ReWS3Te in P3m1, #156, sheared by +2.25% between the [0001] and [1-100] axes; optB88-vdW; density of states within about 0.2 eV of the Fermi level 0.403 states/eV per atom; energy relative to the unstrained cell 0.347 meV/atom; shear stress 0.247 GPa
Ga2Y2Se in R-3m, #166; TM; density of states within about 0.2 eV of the Fermi level 0.240 states/eV per atom
Bi3AuCo in P21/m, #11, (001) plane strained biaxially by -1%; GGA-PBEsol; density of states within about 0.2 eV of the Fermi level 0.570 states/eV per atom; energy relative to the unstrained cell 1.628 meV/atom; mean in-plane stress, positive in tension -1.040 GPa
Si3C in Pmn21, #31, (100) plane strained biaxially by -1.5%; AM05; density of states within about 0.2 eV of the Fermi level 0.082 states/eV per atom; energy relative to the unstrained cell 6.261 meV/atom; mean in-plane stress, positive in tension -4.789 GPa
InAl2PBi2 in P3m1, #156, at the lattice parameters of InAl2PSb2; WC; density of states within about 0.2 eV of the Fermi level 0.151 states/eV per atom
Al3Ru in Cmcm, #63; LDA; density of states within about 0.2 eV of the Fermi level 0.378 states/eV per atom
VTiZrS6 in P3m1, #156, at the lattice parameters of ZrTiSnS6; MGGAC; density of states within about 0.2 eV of the Fermi level 0.364 states/eV per atom; spin polarisation near the Fermi level 94.57 %; largest spin moment on one atom 1.405 μB
ordered Sn1.5Ge1.5C in R3m, #160; rSCAN; density of states within about 0.2 eV of the Fermi level 0.308 states/eV per atom